Simulation summary

r2SCAN gives yttrium- and tantalum-codoped Hf0.5Zr0.5O2, space group Pbcn (No. 60), cation-site fractions 6.25% Y and 6.25% Ta (relaxed lattice parameters and positions (zero stress), one Hf14Zr14Y2Ta2O64 SQS, no configurational averaging) (remark: not checked against measurements) a relative energy with respect to the ferroelectric Pca2_1 phase of 38.3 meV per formula unit.

r2SCAN+rVV10 gives ZrO2 in the tetragonal P42/nmc phase with 12.5% gallium and 12.5% tantalum substitution on the cation sublattice (relaxed lattice parameters and positions (zero stress), one Zr24Ga4Ta4O64 SQS, no configurational averaging) (remark: this method missed its lab check) a relative energy with respect to the ferroelectric Pca2_1 phase of -20.2 meV per formula unit.